Computed values

When the gas-phase dissociative ionization e⁻ + Rh(acac)(C4H6) → Rh(acac) + 1,3-C4H6⁺ + 2 e⁻ (acac: acetylacetonato, ligand: butadiene) is calculated with r2SCAN-D4//ωB97X-D3(BJ) (remark: not checked against measurements; a ground state's spin is unsure), the thermochemical onset at 0 K is 12.01 eV.
When cleavage through a sheet of Ru on Cu sites in the (111) plane of Cu in Fm-3m, No. 225 (4.52 Ru atoms/nm² (1 per 4 primitive surface cells), charge-neutral supercell, cleaved between atomic layers 2.06 Å apart) is calculated with DFT (r2SCAN) (remark: not checked against measurements), the relaxed cleavage energy (sum over both faces) is 3.39 J/m^2.
We ran r2SCAN+rVV10 on polar orthorhombic HfO<sub>2</sub> (space group Pca2₁) ((111)-oriented film, ε = -1% (biaxial), monodomain, x1 along the long cell axis, x3 along P referenced to fluorite) (remark: not checked against measurements) and found that its piezoelectric modulus d<sub>33</sub>,f of a laterally clamped film along the surface normal is -2.11 pm/V.
We ran r2SCAN ΔSCF on HSE06 geometries on an O atom (bonded to 3 Y at 2.15 to 2.18 Å; 5.2 Å into the amorphous Y2O3 from the interface) in a stack of all-amorphous Y<sub>2</sub>O<sub>3</sub>-on-SiO<sub>2</sub> stack (remark: atoms' shifts narrowly missed their lab check; one small model of the interface) and found that its core-level shift (CLS) of O 1s from its mean binding energy at interior sites of the amorphous Y<sub>2</sub>O<sub>3</sub> is -0.17 eV.
When Al(C<sub>2</sub>H<sub>5</sub>)<sub>2</sub>* + ScCl<sub>3</sub>* -> Al(C<sub>2</sub>H<sub>5</sub>)<sub>2</sub>Cl* + ScCl<sub>2</sub>* on Al/Sc-terminated Al<sub>3</sub>Sc (111) is calculated with harmonic transition-state theory on RPBE//rev-vdW-DF2 (remark: a lower path, on which other bonds change too, may exist; only an estimate, as no saddle converged), the log10(k<sub>f</sub>/s⁻¹) at 200 °C, per site at unit coverages is -0.1, the log10(k<sub>f</sub>/s⁻¹) at 300 °C, per site at unit coverages is 2.1, the log10(k<sub>f</sub>/s⁻¹) at 400 °C, per site at unit coverages is 3.6 and the log10 of the reverse reaction rate per site in s⁻¹ at unit coverages and 300 °C is 8.6.
We ran rev-vdW-DF2 on Al(dmap)(CH3) adsorbed on Al/Ni-terminated NiAl(110) (dmap: 1-dimethylamino-2-propoxide) and found that its q<sub>Bader</sub>(ads) is 0.36 e, its ΔΦ<sub>ads</sub> at an area of 0.94 nm² per adsorbate is -1.83 eV and its harmonic ν<sub>max</sub> of the adsorbate is 3065 cm-1.
We ran ωB97M-V//ωB97X-D3(BJ) on gaseous Ni(MeCp)(OH) (name: hydroxo(methylcyclopentadienyl)nickel) (remark: the singlet is spin-contaminated, so the true gap is probably about twice this) and found that its singlet–triplet electronic energy gap (E<sub>S</sub> − E<sub>T</sub>) is 0.50 eV.
When V_O near the SiO<sub>2</sub>/GaN(1-100) interface (at a depth of 5.4 Å in amorphous SiO<sub>2</sub> from interface 2, 2-fold coordinated by Si) is calculated with TASK (remark: one site in one model; the same calculation in HSE06 missed its lab check), the U_eff (q = +1) is -0.86 eV.
When an oxygen-for-nitrogen substitution in β-Si<sub>3</sub>N<sub>4</sub> in P6<sub>3</sub>/m, No. 176 (nitrogen site having 3 silicon neighbours, mean distance 1.73 Å, excess of spin-up over spin-down worth 0 μB at charge +1 and 1 μB at charge 0) is calculated with HISS (remark: one charge is never the lowest (negative U); such values missed their lab check), the energy released on relaxing charge state +1 from the equilibrium geometry of charge state 0 to its own is 2.86 eV.
We ran optB88-vdW//rev-vdW-DF2 on the HCOOH* + O* → HCOO* + OH* step on the (110) surface of Mo (remark: the same calculation in rev-vdW-DF2 missed its lab check) and found that its E<sub>act</sub> vs. separately adsorbed reactants is 0.32 eV.
When an ordered monolayer of the phosphonic acid C6H7O3P (R-PO(OH)2 → RPO3* + H2, R = phenyl) on Co(0001) (clean surface) (2-molecule cell, 4.76 molecules/nm²) is calculated with rev-vdW-DF2, the average number of bonds between adsorbate and surface, N<sub>b</sub> is 6 per molecule and the avg. bond length, adsorbate O to substrate Co is 2.10 Å.
We ran RPBE on Au<sub>2</sub>Be in I4/mmm, No. 139 and found that its a-axis length is 2.940 Å and its cell length c is 10.417 Å.
When the ionization equilibrium [Fe(OH)<sub>2</sub>(H<sub>2</sub>O)<sub>4</sub>]⁺ ⇌ H⁺ + [Fe(OH)<sub>3</sub>(H<sub>2</sub>O)<sub>3</sub>] in aqueous media is calculated with LC-ωPBE-D3(BJ)/SMD//B3LYP-D4 with no outer waters and a literature proton hydration energy (remark: the same calculation in ωB97M-V/SMD missed its lab check; the method's mean absolute error on like measurements is 4.1 log units), the acid ionization constant (pK_a) at 25 °C is 7.8.
We ran DFT (r2SCAN) on an O atom (neighbours Zn at 1.91 Å (which has 4 O), Zn at 2.01 Å (5 O), In at 2.18 Å (5 O), In at 2.32 Å (6 O); 1.87 Å from the defect) at an O vacancy holding one H (charge +1; as H on metal; the missing O was bonded to 1 In, 1 Ga and 1 Zn; nearest metals In at 1.9 Å, Ga at 2.3 Å, Zn at 2.4 Å, In at 2.8 Å and In at 3.4 Å) in InGaZnO<sub>4</sub> with an amorphous structure (remark: such values missed their lab check; a learned potential made the glass) and found that its ¹⁷O C_Q is 2.27 MHz and its η<sub>Q</sub> is 0.41.
We ran harmonic transition-state theory on rev-vdW-DF2 on the reaction MoCl4* + Si* → MoCl3* + SiCl* on Si-terminated hexagonal MoSi2(10-11) (remark: this method missed its lab check on barriers; the surface itself rearranges) and found that its log10(k<sub>f</sub>/s⁻¹) at 200 °C, per site at unit coverages is 8.9, its log10(k<sub>f</sub>/s⁻¹) at 300 °C, per site at unit coverages is 9.6, its log10(k<sub>f</sub>/s⁻¹) at 400 °C, per site at unit coverages is 10.0 and its log10 of the reverse reaction rate per site in s⁻¹ at unit coverages and 300 °C is 2.0.
We ran LAK on r2SCAN geometries on an O atom (neighbours Ga at 1.89 Å (which has 4 O), Ga at 1.89 Å (4 O), Ga at 1.90 Å (3 O); 2.52 Å from the defect) at an O vacancy holding one H (charge 0; as H on metal; the missing O was bonded to 3 Ga; nearest metals Ga at 1.7 Å, Ga at 1.9 Å, Ga at 2.5 Å, Ga at 3.3 Å and Ga at 3.3 Å) in amorphous Ga2O3 (remark: a learned potential made the glass; this form is never the stable one in HSE06) and found that its site-projected s spin magnetisation (PAW sphere) is 0.007 electrons and its p-electron spin moment of the atom within its PAW sphere is 0.046 electrons.
We ran PBE0-D3(BJ) on r2SCAN+rVV10 geometries on the reaction Si-O + H2S → Si-SH + H-O of one molecule with one Si-O bond in amorphous carbon-doped silicon oxide (SiCOH) with a methyl/Si molar ratio of two thirds (represented by Si<sub>27</sub>C<sub>18</sub>O<sub>45</sub>H<sub>54</sub>) (for one 1.63 Å Si–O bond selected for low transition-state energy, attacked Si coordinated by 3 O and 1 C, leaving O by 2 Si, Si–O–Si angle 140°) (remark: barely checked against measurements; the glass is a bond-switching model; probably about 0.2 eV too low, to judge by coupled cluster on molecules) and found that its TS energy (relative to the isolated molecule and bare glass) is 1.37 eV and its E<sub>a</sub> (from the molecule's lowest state next to the bond) is 1.78 eV.
When an In atom (bonded to 6 O; 3.04 Å from the defect) at interstitial H (charge -1; as H on metal; nearest metals In at 1.8 Å, In at 2.2 Å, In at 2.5 Å, In at 3.0 Å and In at 3.1 Å) in amorphous In-Ga-O with In:Ga = 3:1 is calculated with DFT (r2SCAN) (remark: such values missed their lab check, which had only other elements; a learned potential made the glass; usually not the lowest form at this charge), the C_Q(¹¹⁵In) is 182 MHz and the η<sub>Q</sub> is 0.52.
When an O atom (bonded to 3 In and 1 Zn; to 4 In without the defect; 3.74 Å from the defect) at interstitial H (charge -1; as a hydroxyl; nearest metals In at 2.6 Å, In at 2.7 Å, In at 2.7 Å, Zn at 2.9 Å and Zn at 3.1 Å) in amorphous In-Zn oxide (In:Zn = 1:1) is calculated with DFT (r2SCAN) (remark: not checked against measurements; a learned potential made the glass; metals trap two of the electrons, and in HSE06 such forms are almost never as stable as charge +1; includes a lasting rearrangement of the glass; without the cell's charged background, about 0.2 eV higher per unit of positive charge; with the core hole its sign may differ), the O 1s binding energy shift without final-state effects, relative to the O average in the defect-free film is -0.05 eV and the initial-state oxygen 1s core-electron binding energy minus that of the same atom without the defect is 0.41 eV.
We ran ωB97X-D3(BJ) on gaseous InMe3(PMe3) (name: trimethyl(trimethylphosphine)indium) and found that its In partial atomic charge (Hirshfeld) is 0.41 e, its sum of Hirshfeld atomic charges within each CH3 ligand is -0.24 e and its Hirshfeld charge on the trimethylphosphine ligand is 0.33 e.
When Cu on Ga's site in zinc-blende GaAs in F-43m (charge -2) is calculated with DFT (r2SCAN) (remark: such values missed their lab check, which had only other elements; one k-point can split like atoms by about 0.3 eV), the Ga 2p ΔBE (initial state, defective minus perfect crystal, 11-atom average at 4.0 Å from the defect center) is -0.56 eV.
We ran DFT (r2SCAN) on hydrogen hopping between interstitial positions in AuAl<sub>2</sub> in Fm-3m, No. 225 (at the top of the highest barrier on the 3D diffusion pathway, 2 Al and 2 Au neighboring H) (remark: rough, from a coarse k-mesh) and found that its relaxation volume is 3.4 Å³.
We ran ωB97M-V//r2SCAN+rVV10 on pyridine adsorbed on α-quartz SiO2(0001) with 9.7 geminal silanols per nm² (coverage 0.70 × 10¹⁴ cm⁻², molecular state) (remark: the same calculation in r2SCAN+rVV10 missed its lab check) and found that its adsorption energy (negative if bound) is -0.62 eV.
We ran ωB97M-V/SMD//B3LYP-D4 on Ge–Si bond cleavage in GeHF<sub>2</sub>-SiH<sub>3</sub> (a cluster model of SiGe) by F⁻ in aqueous solution (associative attack at 1 molar etchant, with 3 more water molecules included explicitly) (remark: this method missed its lab check; no saddle was found, so a constrained structure stands in for it) and found that its electronic energy of the first saddle point (Ge–F bond formation) measured from the separated reactants is -29.8 kJ mol⁻¹.
We ran r2SCAN+rVV10 on polar orthorhombic (Pca21) ZrO2 with Sm on 12.5% of the cation sites and compensating vacancies on 3.12% of the O sites (stress-free, one quasi-random Zr28Sm4O62 cell, single domain, axis 1 the long one and 3 along the polarization as counted from fluorite) (remark: not checked against measurements; a more distorted form of the stress-free polar phase is lower) and found that its stiffness coefficient C11 is 324 GPa, its stiffness coefficient C22 is 358 GPa, its stiffness coefficient C33 is 373 GPa, its stiffness coefficient C23 is 137 GPa, its stiffness coefficient C13 is 121 GPa and its stiffness coefficient C12 is 139 GPa.
When (CH3)2AlCl adsorbed on Ge(100)-(2×1) with each dimer atom bonded to a single H (coverage 0.78 × 10¹⁴ cm⁻², molecular state) is calculated with RPBE-D3//r2SCAN+rVV10 (remark: not checked against measurements), the adsorption energy relative to ½ [AlMe2Cl]2 is -0.02 eV.
We ran r2SCAN+rVV10 on a ferroelectric o-phase (Pca21) Hf<sub>0.5</sub>Zr<sub>0.5</sub>O<sub>2</sub> (001) layer between two grounded Mo (110) contacts (8 cation planes thick, ordered alloy, bcc Mo strained to fit the film, abrupt single-domain model, polarization counted from cubic fluorite, with 1/2 N added for each outermost cation at its top interface, polarized toward the top interface, planes counted from the interface that the polarization points away from) (remark: not checked against measurements) and found that its polar cation–anion offset (out of plane, cation plane no. 2) is 0.28 Å, its polar cation–anion offset (out of plane, cation plane no. 3) is 0.29 Å, its polar cation–anion offset (out of plane, cation plane no. 4) is 0.29 Å, its polar cation–anion offset (out of plane, cation plane no. 5) is 0.30 Å, its polar cation–anion offset (out of plane, cation plane no. 6) is 0.30 Å and its polar cation–anion offset (out of plane, cation plane no. 7) is 0.31 Å.
We ran TASK on H interstitial near the interface of SiO<sub>2</sub> and Si<sub>0.5</sub>Ge<sub>0.5</sub>(001) strained to Si (1.8 Å from interface 1 in a-SiO<sub>2</sub>, bonded to 1 Si for q = +1 and to 1 Si for q = -1) (remark: one site in one model; the same calculation in HSE06 missed its lab check) and found that its U_eff (q = 0) is 0.74 eV.
When the platinum interstitial in zinc-blende InP (at the chemical-potential limit giving the lowest formation energy, Δμ(Pt) = -1.37 eV (elemental reference)) is calculated with r2SCAN+rVV10 with HSE06 band edges (remark: a lower state may be missing; not checked against measurements), the defect formation energy at the valence band maximum (q = +2) is 2.35 eV, the defect formation energy at the valence band maximum (q = +1) is 2.37 eV, the defect formation energy at the valence band maximum (q = 0) is 2.83 eV and the ΔH<sub>f</sub> (E<sub>F</sub> = E<sub>VBM</sub> + E<sub>g</sub>/2) is 2.83 eV.
We ran RPBE ΔSCF on r2SCAN+rVV10 geometries on a surface Ru atom (bonded to H, 6 Al and 4 Ru, and to Cl of the adsorbate; 0.1 Å above the adsorbate-free surface's top heavy atom) beside reacted HCl (split into Cl (on Al and Ru) and H (on Ru)) on bare RuAl(110) (coverage 1.00 per nm²) (remark: its lab check passed, but had no case like this; its calibration, in a metal, may not carry over; other products may be lower) and found that its Ru 3d5/2 core-level binding energy (CLBE, Fermi-level reference, aligned to one measured peak) is 278.82 eV.
When SiF<sub>4</sub> on freestanding 1L-MoS<sub>2</sub> (coverage 0.72 × 10¹⁴ cm⁻², molecular state) is calculated with RPBE-D3//r2SCAN+rVV10 (remark: not checked against measurements), the adsorption energy (negative if bound) is -0.23 eV.
We ran PBEsol on HSE06 geometries on the magnesium–vacancy complex (Mg<sub>Ga</sub>–V<sub>N</sub>) in wurtzite GaN (+1 charge state, S = 1/2, symmetry close to Cs) (remark: this charge is never the stable one) and found that its N↑ − N↓ summed over all Ga atoms is 0.53 electrons, its N↑ − N↓ summed over all Mg atoms is 0.11 electrons and its N↑ − N↓ summed over all N atoms is 0.36 electrons.